Computed values

gaseous In(NCO)3 by PBE0-D3(BJ) -> coordination bond length In-N, central atom to ligand 2.000 Å, q_IAO of the central In 1.37 e, Bader partial charge on the In centre 1.84 e
CN on W(110), surface cell area 1.14 nm² by optB88-vdW//rev-vdW-DF2 -> average formation energy per adsorbate at a coverage of 6.1 nm⁻², relative to gas-phase CH₄, NH₃ and H₂ 0.63 eV, average formation energy per adsorbate at a coverage of 7.0 nm⁻², relative to gas-phase CH₄, NH₃ and H₂ 0.69 eV
polar orthorhombic (Pca21) HfO2, (001) film at +1% biaxial strain, lowest unconstrained path found for polarization reversal in 32 formula units by r2SCAN+rVV10 (remark: not checked against measurements) -> ferroelectric switching barrier 40.4 meV per formula unit
isolated neutral Ni–Ag diatomic system, lowest-lying state found, rV(r)/(Z_1Z_2) in atomic units by scalar-relativistic r2SCAN (remark: not checked against measurements) -> V(r)/[Z₁Z₂e²/(4πε₀r)] at a separation of 0.3 Å 0.132, V(r)/[Z₁Z₂e²/(4πε₀r)] at a separation of 0.35 Å 0.103, V(r)/[Z₁Z₂e²/(4πε₀r)] at a separation of 0.4 Å 0.0819, V(r)/[Z₁Z₂e²/(4πε₀r)] at a separation of 0.45 Å 0.0663, V(r)/[Z₁Z₂e²/(4πε₀r)] at a separation of 0.5 Å 0.0537, V(r)/[Z₁Z₂e²/(4πε₀r)] at a separation of 0.6 Å 0.0336
bare NiAl(110), N atom (in N2; bonded to N, and to Ni of the surface) of reacted N2O (split into N2 (on Ni) and O (on Al and Ni)), coverage 1.08 per nm² by r2SCAN on r2SCAN+rVV10 geometries (remark: other products may be lower) -> ground-state q_Bader(N) -0.52 e, QTAIM charge of N in the presence of the core hole, including the hole's charge -0.82 e, extra electrons in the adsorbate's Bader volumes with the core hole relative to the ground state (overestimate of charge transfer) 0.94
a-In–Ga–Zn–O with cation ratio In:Ga:Zn = 2:3:1, In atom (neighbours O at 2.08, 2.11, 2.18, 2.18 and 2.49 Å; nearest metal Ga at 3.20 Å; 5.49 Å from the defect) at an O vacancy (charge +1; the missing O was bonded to 1 In and 2 Ga; nearest metals Ga at 1.8 Å, In at 2.1 Å, Ga at 2.6 Å, Ga at 3.4 Å and Ga at 3.7 Å) by HSE06 on r2SCAN geometries (remark: not checked against measurements; a learned potential made the glass; this method's Ga and In couplings were 30 to 70% too small in two measured radicals; the isotropic part lacks core polarization; this form is never the stable one in HSE06) -> ¹¹⁵In isotropic hyperfine coupling constant 43.2 MHz, ¹¹⁵In hyperfine interaction along the principal axis of weakest coupling 42.6 MHz, second-strongest principal hyperfine coupling to the indium-115 nucleus 42.7 MHz, strongest principal hyperfine coupling to the indium-115 nucleus 44.5 MHz
hydroxylated monoclinic ZrO₂(1̄11) with 4.5 bridging OH nm⁻², reaction Ru(tmm)(CO)3 → Ru(tmm)(CO)2* + CO (Ru(tmm)(CO)3 = tricarbonyl(trimethylenemethane)ruthenium), surface cell area 1.33 nm², p = 10 Pa by transition-state theory on rev-vdW-DF2//r2SCAN+rVV10 (remark: this method missed its lab check on sticking probabilities) -> log10(net TOF / s⁻¹) at 150 °C, without competing reactions -12.5, log10(net TOF / s⁻¹) at 250 °C, without competing reactions -10.3, log10(net TOF / s⁻¹) at 350 °C, without competing reactions -8.8, log10(net TOF / s⁻¹) at 450 °C, without competing reactions -7.6
antipolar orthorhombic Pbca ZrO₂ with an yttrium cation fraction of 18.8% and a compensating oxygen-vacancy concentration of 4.69% of O sites, fully relaxed, single Zr₂₆Y₆O₆₁ SQS by HSE06 on r2SCAN+rVV10 geometries (remark: not checked against measurements; the polar phase is strongly distorted; a more distorted form of the stress-free polar phase is lower; the antipolar phase is strongly distorted; a more distorted form of the stress-free antipolar phase is lower) -> highest occupied level relative to that of the polar Pca2_1 phase, aligned at the anions -0.01 eV, CBM relative to the polar Pca21 phase's CBM, anion-aligned -0.04 eV
amorphous In-Ga-Zn oxide (In:Ga:Zn = 5:1:3), O atom (neighbours Ga at 1.86 Å (which has 4 O), Zn at 1.90 Å (4 O), Zn at 1.94 Å (4 O)), defect-free, quenched sample 2, 1 eV broadening, energy scale calibrated to ZnO's measured peak by r2SCAN with a full core hole (remark: such values missed their lab check; a learned potential made the glass) -> E_onset (O K-edge, σ = 0.25 Mb) 532.10 eV, center of gravity of the O K-edge absorption from 528 to 548 eV 538.56 eV, energy of the 1st of 3 peaks in the oxygen K-edge X-ray absorption spectrum 534.3 eV, O K-edge absorption peak energy (2nd of 3 peaks) 536.7 eV, energy of the 3rd of 3 absorption maxima at the oxygen K edge 544.7 eV
Ru(cyclo[CH₂CHCHCHCHCH]) adsorbed on Ru(0001) by RPBE//rev-vdW-DF2 (remark: the same calculation in rev-vdW-DF2 missed its lab check) -> energy of formation from Ru(s), CH₄(g) and H₂(g) 7.96 eV
gaseous ZrCl3(SH) by PBE0-D3(BJ) -> permanent electric dipole moment 0.63 D, E_HOMO -8.28 eV, computed HOMO–LUMO gap 5.51 eV, zero-point vibrational energy 32.0 kJ mol⁻¹, standard molar entropy S°_m(298 K) 401 J/(mol K), calculated harmonic wavenumber of the strongest IR absorption band 422 cm^-1
Sn-doped InGaZnO₄ (R3m, 4% of Ga sites, 4.9×10²⁰ cm⁻³), ordered uncharged dopants in a crystal with separate gallium and zinc layers, r2SCAN-optimized lattice of the undoped material, spin-orbit effects ignored by r2SCAN (remark: not checked against measurements) -> Fermi level relative to the conduction band minimum 0.776 eV
Si₀.₅Ge₀.₅(100)-(2×1) slab whose dimer atoms each carry one H, surface Si atom (bonded to Si and 2 Ge, and to O of the adsorbate; level with the adsorbate-free surface's top heavy atom) beside reacted acetylacetone (enol) (turned into C5H9O2 (with H from the slab, on Si)), surface coverage 0.82 nm⁻² by r2SCAN on r2SCAN+rVV10 geometries (remark: one random arrangement of the alloy; other products may be lower) -> ground-state q_Bader(Si) 1.06 e, QTAIM charge of Si in the presence of the core hole, including the hole's charge 0.20 e
amorphous indium-zinc oxide (2:1 In:Zn), In atom (bonded to 5 O at 2.10 to 2.25 Å), defect-free quenched configuration #1 by r2SCAN with semicore states (remark: such values missed their lab check, which had only other elements; a learned potential made the glass; the sign means little, as η is near 1) -> QCC C_Q for In-115 205 MHz
gas-phase reaction Al(CH3CH(CH2)CH3)2(acac) → Al(CH3C(O)CHC(CH2)O)(CH3CH(CH2)CH3) + CH3CH(CH3)CH3, acac: acetylacetonate by transition-state theory on ωB97M(2)//PBE0-D3(BJ) with Lindemann falloff (remark: the same calculation in ωB97M-V missed its lab check on main-group rates) -> log10(k_uni/s⁻¹) at 300 °C, 100 Pa N₂ buffer gas -8.4
hydroxylated α-Al₂O₃(0001) surface with 15.3 bridging OH groups per nm², O atom (in Cl3MoO; bonded to Mo) of the adsorbed product of the step O-H* + MoOCl4 → O-MoOCl3* + HCl, surface coverage 0.73 nm⁻² by r2SCAN ΔSCF on r2SCAN+rVV10 geometries (remark: its lab check passed, but had no case like this; the product may have lower forms) -> initial-state contribution to the substrate-referenced oxygen 1s binding-energy shift 2.21 eV
gas-phase reaction SbH2(OMe) → SbH2 + OMe by PBE0-D3(BJ) (remark: not checked against measurements) -> bond dissociation enthalpy, ΔH_298 251.8 kJ mol⁻¹, reaction entropy change at 298 K, 1 bar 159 J/(mol K)
near-interface Ge dangling bond backed by three Ge, GeO₂ on Ge(001), 1.5 Å into the Ge from interface 2, total charge +1, reaction: Ge-H → bare Ge + H in a nearby bond by HSE06 (remark: one path at one site in one model; more than one step, with one saddle converged; the products have a lower arrangement; a carrier stays in the bands, so the reacting atoms have another charge; not checked against measurements) -> reverse barrier 0.48 eV
all-amorphous HfO₂-on-InGa₃Zn₂O₈ stack, mean line of the regular O atoms inside the amorphous InGa3Zn2O8 in a stack by PBEsol ΔSCF on HSE06 geometries (remark: one small model of the interface) -> O 1s binding energy relative to the valence band maximum of amorphous InGa₃Zn₂O₈, calibrated to one measured peak 529.15 eV
glassy InGaZnO₄, O atom (bonded to 2 In and 1 Ga; 3.51 Å from the defect) at an O vacancy (charge 0; the missing O was bonded to 2 In and 1 Zn; nearest metals In at 1.7 Å, In at 2.0 Å, Zn at 2.6 Å, Ga at 3.4 Å and Ga at 3.7 Å) by LAK on r2SCAN geometries (remark: such values missed their lab check; a learned potential made the glass) -> ¹⁷O QCC (C_Q) 3.31 MHz
encounter complex in the gas-phase protolytic reaction of ZnCl₂ with N₂H₄ yielding Zn(NH₂NH)Cl and HCl, singlet state by ωB97X-D3(BJ) -> separation of the hydrogen and chlorine atoms between which the reaction forms a bond 2.57 Å, Mayer bond index of the H-Cl bond that the reaction creates 0.05
a-In–Ga–Zn–O with cation ratio In:Ga:Zn = 1:2:1, O atom (bonded to 1 Ga and 3 Zn; to 1 Ga and 2 Zn without the defect; 2.95 Å from the defect) at interstitial H (charge -1; as H on metal; nearest metals Zn at 1.5 Å, Ga at 2.1 Å, In at 3.3 Å, Zn at 3.4 Å and Ga at 3.5 Å) by r2SCAN (remark: not checked against measurements; a learned potential made the glass; usually not the lowest form at this charge; includes a lasting rearrangement of the glass; without the cell's charged background, about 0.2 eV higher per unit of positive charge; with the core hole its sign may differ) -> initial-state ΔBE(O 1s) vs. the O mean in the defect-free film -0.08 eV, O 1s binding energy shift in the initial-state approximation, relative to the same atom without the defect 0.17 eV
bare MgO(100), O atom (bonded to H and C) of intact adsorbed acetic acid, coverage 0.71 per nm² by r2SCAN ΔSCF on r2SCAN+rVV10 geometries (remark: not checked against measurements; at best metastable, as a reacted form is lower) -> initial-state part of the O 1s shift (relative to O bonded to H and C in gaseous AcOH) 0.94 eV
lanthanum magnesium silicide (LaMgSi₂) (space group No. 141), cell and coordinates from the r²SCAN meta-GGA by r2SCAN + spin-orbit coupling + Boltzmann transport with a constant relaxation time (remark: the same calculation in r2SCAN missed its lab check on Hall coefficients for a constant mean free path; so anisotropic that a polycrystal's value can lie far from the mean) -> weak-field ordinary Hall coefficient at 295 K with the magnetic field along the a axis -3.46 ×10⁻¹⁰ m³/C, RH (ordinary, B → 0, B ∥ c, T = 295 K, negative if electron-like) -4.44 ×10⁻¹⁰ m³/C, direction-averaged ordinary low-field Hall coefficient RH at 295 K (negative for electrons) -3.79 ×10⁻¹⁰ m³/C
bare Cu(111), reaction Hf(OiPr)4 → C12H27HfO4* + H* (by C-H scission; Hf(OiPr)4 = tetraisopropoxohafnium), 1.48 nm² cell by r2SCAN+rVV10 (remark: this method missed its lab check on barriers) -> activation barrier from the adsorbed state 0.97 eV, ETS relative to the separated reactants -1.02 eV
gas-phase dissociative ionization e⁻ + Cu(OH)(dmap) → Cu(OH) + dmap⁺ (rearranged) + 2 e⁻, dmap: 1-dimethylamino-2-propoxo by r2SCAN-D4//ωB97X-D3(BJ) (remark: not checked against measurements) -> reaction threshold energy from thermochemistry at 0 K 8.53 eV
gaseous InMe3(NMe3), name: trimethyl(trimethylamine)indium by r2SCAN-D4//ωB97X-D3(BJ) (remark: not checked against measurements; the ion is at best metastable; a dipole-bound anion wouldn't show in this basis) -> adiabatic electron affinity (anion is a weakly bound complex of fragments) -0.30 eV
Ir(111) slab with an adatom, reaction Ir(HCOO)* + HCOOH(g) → Ir(HCOO)2* + 0.5 H2(g) at the added Ir atom (originally bonded to 3 Ir), 1.59 nm² surface cell by RPBE//r2SCAN+rVV10 (remark: not checked against measurements) -> ΔE of ligand uptake -0.26 eV
RuSi (space group Pm-3m), interstitial S, under 1 bar each of H2S and H2, if no compound forms by RPBE on rescaled r2SCAN geometries (remark: not checked against measurements; the small cell strains the interstitial, raising its energy) -> base-10 logarithm of the solid solubility of sulfur at 100 °C in atoms per matrix atom -90.6, base-10 logarithm of the solid solubility of sulfur at 400 °C in atoms per matrix atom -51.2, base-10 logarithm of the solid solubility of sulfur at 800 °C in atoms per matrix atom -32.8
C54 titanium disilicide, vacancy-assisted diffusion of substitutional Ru on Ti sites, path: the lowest for long-range travel along one line by PBEsol (remark: a rival form or path lies close; not checked against measurements) -> lowest principal value of the migration dipole tensor, P_saddle − ⟨P_ground⟩ with the ground state averaged over its orientations (positive when it dilates the lattice) -2.1 eV, intermediate principal value of the saddle-point elastic dipole tensor relative to the orientation-averaged ground state (positive = expansive) 8.8 eV, largest principal value of the saddle-point elastic dipole tensor relative to the orientationally averaged ground-state dipole tensor (positive for lattice expansion) 18.0 eV
InI₂⁺ formation from gas-phase InI₃ (e⁻ + InI₃ → InI₂⁺ + I + 2e⁻) by B2GP-PLYP-D3(BJ)//ωB97X-D3(BJ) (remark: not checked against measurements) -> reaction threshold energy from thermochemistry at 0 K 9.90 eV
amorphous indium-gallium oxide (2:1 In:Ga), In atom (bonded to 5 O at 2.12 to 2.25 Å), defect-free quenched configuration #1 by r2SCAN with semicore states (remark: such values missed their lab check, which had only other elements; a learned potential made the glass; the sign means little, as η is near 1) -> QCC C_Q for In-115 249 MHz